DFT results

According to transition-state theory on RPBE with r2SCAN+rVV10's prefactor, a single Ir adatom at an Ta-substituted A-type step of Ir(111), with every second edge atom replaced by Ta (remark: the same calculation in r2SCAN+rVV10 missed its lab check on barriers; the added element's arrangement is assumed) has a k_hop,down per path (T = 25 °C) of 21000 s⁻¹, a k_hop,down per path (T = 100 °C) of 880000 s⁻¹, a k_hop,down per path (T = 250 °C) of 6.1e+07 s⁻¹ and a k_hop,down per path (T = 400 °C) of 6.5e+08 s⁻¹.
According to HSE06, N on O's site in amorphous In-Ga oxide (In:Ga = 2:1) (at an O site originally bonded to Ga at 1.92 Å, Ga at 1.94 Å, In at 2.06 Å) (remark: a learned potential made the glass; not checked against measurements, and a related check on crystals missed; one site in one model) has a (+/-) level relative to the valence band maximum of 2.38 eV.
According to PBEsol, the asymmetric Σ9[1-10](552)/(-1-12) tilt GB of an fcc Al bicrystal (remark: not checked against measurements) has a work of separation (W_sep) of 1.72 J/m^2.
According to HSE06 ΔSCF on r2SCAN+rVV10 geometries, a C atom (in C4H10Ga; bonded to 2 H, C and Ga; one of 2 alike) of the adsorbed product of the step N-H* + GaEt3 → N-GaEt2* + C2H6 on β-Si3N4(0001) termination carrying 6.0 NH2 + 6.0 NH per nm² (coverage 0.67 × 10¹⁴ cm⁻²) (remark: not checked against measurements; the product may have lower forms) has a core-level C 1s binding-energy shift (relative to C bonded to 2 H, C and Ga in gaseous GaEt3) of -2.25 eV.
According to RPBE on r2SCAN geometries, the Si recoil in SiC (P6_3mc, no. 186) (one simulation of a 24.8 eV primary knock-on atom with 4 bonds to C on one of the crystallographically distinct 4H sites, supercell of 192 atoms at 0 K, launched away from one bonding partner roughly 3° off their axis, 69° from the direction to a bonded atom and 69° from the c axis, along a line missing the carbon atom 3.2 Å ahead by 1.6 Å) (remark: not checked against measurements) has a maximum potential energy along the trajectory relative to the perfect crystal of 20.70 eV.
According to B3LYP-D4/C-PCM with no outer waters, aqueous [CeF2(H2O)6]²⁺ (dodecahedral, singlet) has a highest harmonic vibrational frequency of 3824 cm-1.
At the r2SCAN level, indium-site molybdenum in c-In2O3 (C2 site of the In sublattice, net charge +3) shows a Mo displacement from the ideal lattice site of 0.08 Å.
At the r2SCAN-D4//ωB97X-D3(BJ) level, the gas-phase dissociative electron attachment e⁻ + BCl2(Me-amd) → BCl2⁻ + Me-amd (Me-amd: N,N'-dimethylacetamidinato) (remark: not checked against measurements) shows a thermochemical threshold at 0 K of 3.84 eV.
According to ωB97M-V//ωB97X-D3(BJ), the reaction HfI2(g) + e⁻ → HfI⁻(g) + I(g) (remark: not checked against measurements; includes a large, rough spin-orbit shift; spin-contaminated) has a thermochemical threshold at 0 K of 2.92 eV.
According to B3LYP-D4/C-PCM, the first transition state in the aqueous cleavage of the Si-Si bond of SiH(OH)-SiH2 in the ring SiH(OH)(SiH2)3 (a cluster model of amorphous silicon) by HF (3 further explicit waters, etchant at 1 mol/L, associative path; at this point: Si-F forms and H transfer) has a r(Si–Si_leaving) of 2.423 Å, a magnitude of the imaginary frequency ν‡ of 203 cm-1, a d(Si–F) of the forming bond of 2.223 Å and an angle of the bond being formed to the leaving-group bond of 172 degrees.
At the HSE06+rVV10 on r2SCAN+rVV10 geometries level, isolated Cu atom on defective free-standing ML InSe (one V_Se, upper face) (remark: not checked against measurements; leaving the opening costs more) shows a through-sheet diffusion barrier from the deepest site of 1.11 eV.
At the r2SCAN with HSE06 band edges level, Cr on Zn's site in ZnInGaO4 (R3m) (remark: such peaks were too low in GaN; this method missed its lab check on levels) shows a free-to-bound emission peak (radiative hole capture, initial q = +1) of 1.16 eV.